Simulation summary

[DFT-PBEsol] RuB (Immm), (010) surface, 12.3 Å film: density of states within about 0.2 eV of the Fermi level = 0.483 states/eV per atom
[DFT-r2SCAN] Fe2Pt, (001)-cut slab, approximately 11 Å thick: work function = 4.65 eV
[DFT-r2SCAN] CoCuH6K2 (P-3m1): volume = 12.5 Å³ per atom
[DFT-r2SCAN] Cr2RuV3 (P4/mmm), (1 1 0)-oriented surface, 4.1 Å thick film: work function = 4.61 eV
[DFT-r2SCAN] Ru8PtRh3 (P1), close pair: density of states within about 0.4 eV of the Fermi level = 0.968 states/eV per atom, interaction energy of the pair (negative for attraction) = -0.025 eV
[AM05] Hf2AuN (P63/mmc): density of states within about 0.4 eV of the Fermi level = 0.471 states/eV per atom
[DFT-r2SCAN] Cd3Hg2Se5 (Cm), neutral Se vacancy (site 3 of 3), 30-atom cell, chemical potentials of the pure elements: formation energy = 2.10 eV
[DFT-PBEsol] GaNi2Si (P4/mmm), substitutional Pd impurity at the Ni site, sublattice concentration 1/16: substitution energy = 0.24 eV
[rev-vdW-DF2] MoNbS2Se2 (Pm), substitutional P impurity at the Se site (site 4 of 4), sublattice concentration 1/8: density of states within about 0.4 eV of the Fermi level = 0.393 states/eV per atom
[DFT-PBEsol] MoRuTaTi (F-43m), neutral Ru-on-Ti antisite defect, cell size N_atoms = 32: density of states within about 0.4 eV of the Fermi level = 0.603 states/eV per atom
[DFT (LDA)] SnSi7 (P21/m), neutral Cu interstitial, 32-atom cell: density of states within about 0.4 eV of the Fermi level = 0.155 states/eV per atom
[DFT-HSE06] Mg5Rh6Bi, (010) film, about 13 Å thick ({110} on the underlying cubic axes), with Cd for the outermost Mg: calculated band gap = 0.00 eV
[HSEsol] ZnIn2S4 (P63mc), sheet, 1 layer (remark: doubtful): ionization potential = 6.98 eV
[r2SCAN+rVV10] kotoite-type B2Co3O6 (remark: not the ground state): largest spin moment on one atom = 2.661 μB
[DFT-r2SCAN] AgF6Ti (P-1), neutral Cu at an interstitial site, 32-atom cell, chemical potentials of the pure elements: formation energy = -2.15 eV
[DFT-HSE06] Cr3Ta13 (Amm2), neutral Ta vacancy (site 3 of 7), cell size N_atoms = 32: density of states within about 0.4 eV of the Fermi level = 0.861 states/eV per atom